DFT results

- gas-phase dissociation PH2(iPr)⁺ → PH2⁺ + iPr: ωB97M-V//ωB97X-D3(BJ) (remark: not checked against measurements) ΔE$_{diss}$(0 K) 3.83 eV
- SbClBr + Cl⁺ dissociation channel of isolated SbCl$_2$Br⁺: ωB97M-V//ωB97X-D3(BJ) (remark: not checked against measurements) ΔE$_{diss}$(0 K) 6.20 eV
- the gas-phase dissociation MnCp⁺ → Mn⁺ + Cp: ωB97M-V//ωB97X-D3(BJ) (remark: not checked against measurements) ΔE$_{diss}$(0 K) 3.14 eV
- gas-phase dissociation InMe(nPr)⁺ → InMe⁺ + nPr: ωB97M-V//ωB97X-D3(BJ) (remark: not checked against measurements) ΔE$_{diss}$(0 K) 2.68 eV
- the gas-phase dissociation furan⁺ → C4H3O⁺ (SMILES [c]1ccoc1) + H: ωB97M-V//ωB97X-D3(BJ) (remark: not checked against measurements) ΔE$_{diss}$(0 K) 5.33 eV
- NbCl + F⁺ dissociation channel of isolated NbFCl⁺: ωB97M-V//ωB97X-D3(BJ) (remark: not checked against measurements) ΔE$_{diss}$(0 K) 15.90 eV
- gas-phase fragmentation of the rearranged SbOBr$_2$⁺ cation to SbOBr⁺ and atomic bromine: ωB97M-V//ωB97X-D3(BJ) (remark: not checked against measurements) ΔE$_{diss}$(0 K) 2.16 eV
- anion dissociation (SnCl$_2$(OH)⁻ → SnCl(OH)⁻ + Cl, gas phase): ωB97M-V//ωB97X-D3(BJ) (remark: not checked against measurements) ΔE$_{diss}$(0 K) 4.54 eV
- the gas-phase dissociation Ru(CO)2(N2)⁻ → Ru(CO)2⁻ + N2: ωB97M-V//ωB97X-D3(BJ) (remark: not checked against measurements) ΔE$_{diss}$(0 K) 0.87 eV
- gas-phase dissociation Zn(OtBu)2⁺ → Zn(OtBu) + OtBu⁺ (rearranged): ωB97M-V//ωB97X-D3(BJ) (remark: not checked against measurements) ΔE$_{diss}$(0 K) 0.61 eV
- gas-phase dissociation Zr(iPr)(OMe)3⁺ → Zr(OMe)3 + iPr⁺: ωB97M-V//ωB97X-D3(BJ) (remark: not checked against measurements) ΔE$_{diss}$(0 K) 2.79 eV
- unimolecular decomposition CFClBr⁻ → Br⁻ + CFCl in vacuum: ωB97M-V//ωB97X-D3(BJ) (remark: not checked against measurements) ΔE$_{diss}$(0 K) 0.72 eV